Calculated properties

DFT (r2SCAN) run on SnGe3Si10 (R3m), (0001)-plane biaxial strain: +2% finished: energy relative to the unstrained cell = 10.17 meV/atom, mean in-plane stress, positive in tension = 3.734 GPa
SevenNet-0 (machine-learned potential) run on ScPt2Ga7 (I4/mmm), (110)-plane biaxial strain: +2.4% finished: energy relative to the unstrained cell = 2.546 meV/atom, mean in-plane stress, positive in tension = 0.963 GPa
DFT (r2SCAN) run on ordered Ge0.5Si0.5O2 (I41md), under biaxial strain of +3% in the (001) plane, other dimensions fixed finished: energy relative to the unstrained cell = 23.81 meV/atom, mean in-plane stress, positive in tension = 13.40 GPa
MACE-MPA-0 (machine-learned potential) run on FeSi-type RuSi (P213), (111)-plane biaxial strain: -0.75% finished: energy relative to the unstrained cell = 2.122 meV/atom, mean in-plane stress, positive in tension = -3.507 GPa
bond-order (force field) run on Cd7Se3Te4 (R3m), +2.4% shear, axes [1-100] and [0001] finished: energy relative to the unstrained cell = 0.950 meV/atom, shear stress = 0.406 GPa
rVV10 run on C4H6AuF6N2P (Pa-3), uniaxial strain ε = +1% along [110] (remark: doubtful: the cell may not be fully relaxed) finished: energy relative to the unstrained cell = -0.040 meV/atom
DFT-PBEsol run on α-Bi2O3, (001)-plane biaxial strain: +4.5% finished: energy relative to the unstrained cell = 20.93 meV/atom, mean in-plane stress, positive in tension = 4.024 GPa
PET-OMat-S (machine-learned potential) run on Cu2Sb-type MnAlGe, uniaxial strain ε = +1% along [100] finished: energy relative to the unstrained cell = 0.493 meV/atom, uniaxial stress, positive in tension = 1.071 GPa